Computed values

Compound  Space group  System  Theory  Remark  Result  experimental value
tetragonal SrMoF6 (strontium molybdenum fluoride)  No. 87  uniaxial strain ∥ [110]: +2%  MACE-MPA-0 (machine-learned potential)  doubtful  strain energy 2.925 meV/atom; σ (uniaxial, tension positive) 2.032 GPa  -
tetragonal In2SnTe (indium tin telluride)  No. 122  -  N12  -  atomic volume 37 Å³/atom  -
wurtzite AlP  -  -  r2SCAN meta-GGA  -  cell parameter a 3.862 Å; unit-cell parameter c 6.346 Å; ρ_calc 2.348 g/cm3; mean nearest-neighbour distance 2.367 Å; distance from phosphorus to the closest atom in its first coordination shell 2.367 Å; longest P bond length in the first coordination shell 2.377 Å  AlP (cubic, F-43m): density = 2.4 g/cm³ (300 K)
orthorhombic RbHS  No. 63  (001) in-plane biaxial strain of +1%  r2SCAN meta-GGA  -  strain energy 0.361 meV/atom; average in-plane normal stress (+ tensile, − compressive) 0.221 GPa  -
tetragonal CsMg4PAs2  No. 123  (100) in-plane biaxial strain of -2%  MACE-MPA-0 (machine-learned potential)  -  min. optical phonon freq. at Γ (imag. as negative) 37.73 1/cm  -
tetragonal intermetallic Hf4RhAg  No. 123  -  r2SCAN meta-GGA  -  density of states within about 0.2 eV of the Fermi energy 0.516 states/eV per atom; intraband plasma frequency ωp (isotropic average) 3.762 eV; ωp (basal plane) 4.284 eV; unscreened plasma frequency along c 2.396 eV; direction-averaged ρλ 16.69 10⁻¹⁶ Ω m²; ρ0λ within the basal plane 12.73 10⁻¹⁶ Ω m²  -
cubic intermetallic CoIn  No. 221  -  AM05  -  formation enthalpy 0.1 eV atom⁻¹  -
tetragonal intermetallic NbCu2  No. 139  -  rMS-RPBEl  -  calculated VBM–CBM gap 0.0 eV  -
tetragonal Sr2Au2BiSb (strontium gold bismuth antimonide)  No. 115  -  DFT-LDA  -  density of states within about 0.4 eV of the Fermi energy 0.121 states/eV per atom  -
trigonal intermetallic RhNi2Al3  No. 164  -  DFT (PBEsol)  -  resistivity ρ at 300 K 10 μΩ cm  -
rhombohedral HInS2  No. 160  -  DFT (PBEsol)  -  effective mass of electrons 0.20 m0  -
rhombohedral Ca2Cd2ZnTe5 (calcium cadmium zinc telluride)  No. 160  -  DFT (PBEsol)  -  effective mass of electrons 0.11 m0  -